transition-state theory on ωB97M-V//r2SCAN+rVV10 predicts that the reaction O-H* + Si2Cl6 → O-Si(SiCl3)Cl2* + HCl at a full inhibitor layer of (dimethylamino)trimethylsilane (bound by SiMe3(NMe2) + H* → SiC3H9* + C2H7N; 2.8 per nm²) on a-SiO2 slab with 4.1 surface OH per nm² (cell footprint 1.45 nm², gas pressure set to 10 Pa) (remark: not checked against measurements; one patch of a glass that a learned potential made; the slab has a lower form; with estimated vibrations) has a log10 of the net turnover frequency in s⁻¹ at 250 °C, neglecting competing reactions of -19.2, a log10 of the net turnover frequency in s⁻¹ at 400 °C, neglecting competing reactions of -15.3 and a log10 of the net turnover frequency in s⁻¹ at 550 °C, neglecting competing reactions of -12.7.
transition-state theory on optB88-vdW//r2SCAN+rVV10 gives the reaction N-H* + Hf(MeCp)2Me(OMe) → N-Hf(MeCp)2(OMe)* + CH4 (Hf(MeCp)2Me(OMe) = methoxo(methyl)bis(methylcyclopentadienyl)hafnium) at a full inhibitor layer of acetic acid (bound by AcOH + NH2* → C2H3O2* + NH3; 4.3 per nm²) on amorphous Si3N4 film surface with NH2 and NH site densities of 4.3 and 4.3 nm⁻², respectively (cell footprint 1.16 nm², gas pressure set to 10 Pa) (remark: not checked against measurements; a spectator ligand has slipped on or left its metal; its edge-sharing tetrahedra may be unusually reactive; one patch of a glass that a learned potential made; the slab has a lower form; with estimated vibrations) a log10 of the net turnover frequency in s⁻¹ at 150 °C, neglecting competing reactions of -22.5, a log10 of the net turnover frequency in s⁻¹ at 250 °C, neglecting competing reactions of -19.1 and a log10 of the net turnover frequency in s⁻¹ at 350 °C, neglecting competing reactions of -16.8.